DFT results

densified amorphous SiO2, one N2 molecule
functional: r²SCAN on r²SCAN+rVV10 geometries
remark: not checked against measurements; the glass is a bond-switching model
gas permeation barrier, taken as the maximum insertion energy along the easiest path through the glass with respect to the free gas (median of 5 supercells): 2.34 eV
median migration energy E<sub>m</sub> of 5 model cells (deepest site to the peak of the lowest-barrier path across the glass): 2.01 eV

low-k organosilicate glass (SiCOH) with a 1:3 CH3:Si ratio (Si<sub>30</sub>C<sub>10</sub>O<sub>55</sub>H<sub>30</sub> supercell), one CO molecule, one amorphous cell, at the diffusion path's bottleneck, nearest atom 0.71 Å from its center in the gas-free matrix, minimum penetrant–matrix distance C–H 2.41 Å
functional: rev-vdW-DF2 on r²SCAN+rVV10 geometries
remark: not checked against measurements; the glass is a bond-switching model; the gas only turns or shifts at the saddle; a lower path may be missing
permeation barrier (highest point on the lowest-barrier path through the glass, relative to the free gas): 0.66 eV
migration barrier from the lowest-energy site to the highest saddle point on the most favorable path through the glass: 0.91 eV

amorphous silicon oxycarbide with 9% C and no H (modelled as Si42C10O64), one H2 molecule, at one cell's bottleneck, in a ring of 9 Si and 9 O atoms, centred 2.41 Å from the nearest atom of the undisturbed glass, closest contact H to O 2.11 Å
functional: r²SCAN on r²SCAN+rVV10 geometries
remark: not checked against measurements; the glass is a bond-switching model
permeation barrier (highest point on the lowest-barrier path through the glass, relative to the free gas): 0.19 eV
migration barrier from the lowest-energy site to the highest saddle point on the most favorable path through the glass: 0.24 eV

amorphous organosilicate dielectric (SiCOH) with a CH<sub>2</sub> bridge fraction of 0.25 (model composition Si<sub>32</sub>C<sub>16</sub>O<sub>48</sub>H<sub>32</sub>), one Kr atom, at the bottleneck of one simulation cell, in a ring of 10 Si, 3 C and 7 O atoms, centered 1.6 Å from the nearest atom of the unperturbed glass, shortest contact Kr–H 2.42 Å
functional: r²SCAN+rVV10
remark: not checked against measurements; the glass is a bond-switching model
permeation barrier (highest point on the lowest-barrier path through the glass, relative to the free gas): 1.48 eV
migration barrier from the lowest-energy site to the highest saddle point on the most favorable path through the glass: 1.79 eV
ZPVE contribution to the permeation energy barrier: 0.02 eV

porous OSG (SiCOH) with CH3/Si = 2/3 (Si<sub>27</sub>C<sub>18</sub>O<sub>45</sub>H<sub>54</sub> cell), one Ar atom, one amorphous cell, at the diffusion path's bottleneck, nearest atom 2.81 Å from its center in the gas-free matrix, minimum penetrant–matrix distance Ar–H 2.88 Å
functional: r²SCAN+rVV10
remark: not checked against measurements; the glass is a bond-switching model; the top is approximate, as no saddle converged
permeation barrier (highest point on the lowest-barrier path through the glass, relative to the free gas): -0.11 eV
migration barrier from the lowest-energy site to the highest saddle point on the most favorable path through the glass: 0.08 eV
ZPVE contribution to the permeation energy barrier: 0.01 eV